Formula	System	Method	Zero-point vibrational contribution to the activation energy out of the adsorbed precursor state [eV]	ZPE(TS) − ZPE(separated reactants) [eV]	Zero-point correction to E_ads before reaction [eV]	Zero-point correction to ΔE_rxn, from the separated reactants to the separated products [eV]
SiO2(101) surface (α-cristobalite) bearing 4.9 OH/nm² as single silanols	reaction O-H* + VCl4 → O-VCl3* + HCl (first ligand exchange), slab model with a 1.63 nm² lateral cell	r2SCAN+rVV10	-0.11	-0.07	0.04	-0.12